Calculated properties

| Compound | Symmetry | Case | Method | Remark | Result | experiment |
|---|---|---|---|---|---|---|
| amorphous phase of In-Ga-Zn-O with 2:3:1 cation stoichiometry | - | O atom (bonded to 3 Ga; 3.93 Å from the defect) at interstitial H (charge -1; as a hydroxyl; nearest metals Zn at 2.5 Å, Ga at 2.5 Å, Ga at 2.6 Å, Ga at 2.8 Å and Ga at 3.2 Å) | r2SCAN | such values missed their lab check; a learned potential made the glass; metals trap two of the electrons, and in HSE06 such forms are almost never as stable as charge +1 | ¹⁷O quadrupolar coupling constant C_Q 6.22 MHz; EFG tensor asymmetry 0.37 | - |
| Be-doped wurtzite Al0.67Sc0.33N with 6.25% cation substitution and compensating N vacancies on 2.08% of N sites | - | unstressed, disorder represented by a single Al29Sc16Be3N47 quasirandom cell | r2SCAN+rVV10 | this method missed its lab check | kt^2 22.2 % | - |
| wurtzite Al0.67Sc0.33N doped with Hf (12.5% of cation sites), charge-compensated by cation vacancies (4.17% of cation sites) | - | unstressed, disorder represented by a single Al24Sc16Hf6N48 quasirandom cell | r2SCAN+rVV10 | - | average Born effective charge of Al perpendicular to the c axis 2.71 e; mean BEC of Al along c 2.83 e; average Born effective charge of Sc perpendicular to the c axis 3.06 e; mean BEC of Sc along c 3.51 e; average Born effective charge of Hf perpendicular to the c axis 3.68 e; mean BEC of Hf along c 4.47 e | - |
| SiCl4 adsorbed on hydroxylated wurtzite ZnO(0001), with 5.6 bridging OH per nm² | - | coverage 0.92 per nm², intact | RPBE-D3//r2SCAN+rVV10 | not checked against measurements; the slab has an unscreened polarization field; at best metastable, as a reacted form is lower in r2SCAN+rVV10; a bond of the surface opens | E_ads (negative for stable adsorption) -1.57 eV | - |
| Ru(0001) (clean) vs. a-SiO2 (4.1 OH nm⁻²) | - | initial uptake of (2,4-dimethylpentadienyl)(ethylcyclopentadienyl)ruthenium after the inhibitor acetylacetone (enol) (100 Pa; a layer with a one-molecule gap in each cell wherever it stays), under 10 Pa of precursor | transition-state theory on rev-vdW-DF2//r2SCAN+rVV10 (no better than guessing on published processes) | this method missed its lab check on sticking probabilities; first steps on ideal surfaces, not a film's selectivity; one patch of a glass that a learned potential made; the slab has a lower form; this approach missed its lab check on selectivity; uptake on Ru(0001) may be too high; uptake on SiO2 is rough | orders of magnitude by which uptake on Ru(0001) is faster than on SiO2 at 250 °C 6.4; orders of magnitude by which uptake on Ru(0001) is faster than on SiO2 at 350 °C 4.4 | - |
| the gas-phase dissociative electron attachment e⁻ + CoH(CO) → Co(CO)⁻ + H | - | - | r2SCAN-D4//ωB97X-D3(BJ) | not checked against measurements | thermochemical reaction threshold ΔE(0 K) 1.97 eV | - |
| SrGa2 | P6/mmm | r²SCAN geometry | HSE06 + Boltzmann transport with a constant mean free path | not checked against measurements | transverse orbital magnetoresistance Δρ/ρ at Bλ = 100 T nm (averaged over three axes) 0.44 %; transverse orbital magnetoresistance Δρ/ρ at Bλ = 1000 T nm (averaged over three axes) 19 %; orbital contribution to the longitudinal magnetoresistance at Bλ = 100 T nm, averaged over x, y and z 0.097 %; orbital contribution to the longitudinal magnetoresistance at Bλ = 1000 T nm, averaged over x, y and z 4.4 % | - |
| Pt2Si | I4/mmm | (1 1 0) slab, outer planes as cut: Pt2/Si/Pt2/Si at depths of 0.0/1.4/2.8/4.2 Å, axes: 4.0 × 4.0 × 6.0 Å | RPBE//rev-vdW-DF2 | not checked against measurements | work function 5.12 eV | Pt2Si (I4/mmm): work function 5.6 eV (approximate mid-value of reported values) |
| the bcc Mo(110) / 7 atomic planes of N-terminated rock-salt TiN(111) / bcc Mo(110) junction | - | listed from the bottom up, matched at 10:9:10 surface cells, strained by up to 0.9%, close-packed rows parallel | r2SCAN + Landauer transport | this method missed its lab check on sharp joins of pure metals; an idealized interface | AR 2.40 fΩ m²; average reflection probability R 73.3 %; area-normalised Landauer conductance, G/A 0.3058 ×10¹⁵ S/m² | - |
| pristine W(100) | - | one impact of a neutral 15 eV He atom, normally incident, aimed 0.70 Å from a top-layer W atom and 1.64 Å from one 1.5 Å deep, substrate temperature 0 K, depths relative to the highest substrate atom, negative above it | r2SCAN molecular dynamics | one trajectory, not a mean | change in potential energy ΔU at t = 13.9 fs 2.10 eV; change in potential energy ΔU at t = 16.6 fs 1.77 eV; change in potential energy ΔU at t = 24.4 fs 0.95 eV; change in potential energy ΔU at t = 32 fs 0.64 eV; change in potential energy ΔU at t = 39.5 fs 0.39 eV; change in potential energy ΔU at t = 46.9 fs 0.38 eV | - |
| clean ruthenium (0001) surface | - | ordered monolayer of the phosphonic acid C10H6F17O3P (R-PO(OH)2 → RPO3* + H2, R = 1H,1H,2H,2H-perfluorodecyl) | BEEF-vdW on rev-vdW-DF2 geometries | not checked against measurements; a small difference, which magnifies errors | ΔE_rxn per additional molecule for a coverage change from 2.27 to 2.65 nm⁻² (exothermic if negative) -3.4 eV; ΔE_rxn per additional molecule for a coverage change from 2.65 to 3.17 nm⁻² (exothermic if negative) -2.6 eV | - |
| clean (100)-oriented TiN surface | - | MoCl5 adsorbed on a full inhibitor layer of methanethiol (bound by MeSH → CH3S* + ½ H2; 6.2 per nm²), less one molecule per cell,, surface cell area 1.78 nm² | r2SCAN+rVV10 | it binds more strongly between the inhibitors; its electronic state is in doubt; the adsorbed precursor is ionized, so this holds only at about one per cell | minimum Cl(molecule)–H(inhibitor) distance 2.64 angstrom; height of the precursor Mo atom above the topmost heavy atom of the undisturbed layer 3.1 angstrom; adsorbate net charge from Bader analysis -0.75 e | - |
| water-induced Si–O bond rupture facilitated by aqueous H2SO4 in the organosilicate low-k model compound Si(OSiH3)2(CH3)-OSiH3 | - | 3 extra explicit H2O, [preassociated etchant] = 1 M, associative mechanism | r2SCAN-D4/SMD//B3LYP-D4 | this method missed its lab check; in ωB97M-V/SMD it lies below a neighboring minimum, so is no barrier from that side | ΔG_TS1 vs. isolated reactants (Si–O bond making plus 2 H transfers, T = 25 °C) 81.3 kJ/mol | - |
| perovskite cell of 8 BaTiO3 units with 6 of its titanium atoms replaced by tin | - | single quasirandom supercell, fully relaxed at zero pressure, P4mm phase, pseudocubic lattice parameters a ≤ b ≤ c | LDA | the same calculation in r2SCAN+rVV10 missed its lab check | soft TO mode frequency for E ∥ a 129 cm-1; soft-mode frequency along the b axis 129 cm-1; soft phonon frequency for polarization along c 130 cm-1; Δε_soft/ε_ion along a 0.11; soft-mode fraction of the ionic dielectric constant along b 0.11; soft-mode share of the c-axis lattice permittivity 0.16 | - |
| atomic oxygen adsorbed on rhodium (111) with oxygen preadsorbed at 7.6 atoms/nm² | - | supercell area of 1.57 nm² | rev-vdW-DF2 | the search may have missed a lower arrangement of the layer | total net Bader charge summed over the adsorbate atoms -0.69 e; Δφ on adsorption 0.06 eV; top harmonic vibrational frequency of the adsorbed species 494 cm-1 | - |
| anatase TiO2 co-doped with 1 Be substituting for Ti and 2 interstitial H per 16 formula units | - | most favorable arrangement found, P1 symmetry, no external stress, a ≤ b in the ideal anatase frame | PBEsol | not checked against measurements | lattice parameter along the a axis 3.763 angstrom; b-axis lattice constant 3.780 angstrom; unit-cell dimension c 9.568 angstrom; unit-cell volume per formula unit (V/Z) 34.03 Å3; largest cell-angle deviation Δθ_max from 90° 0.5 degrees | - |